Computed values

| Formula | Space group | Theory | Result |
|---|---|---|---|
| fcc Ir | - | DFT-PBEsol | density of states within about 0.2 eV of the Fermi level 0.941 states/eV per atom; mean Fermi velocity 7.737 10⁵ m/s |
| InLiO | P4/mmm | DFT-PBE | density of states within about 0.2 eV of the Fermi level 0.159 states/eV per atom |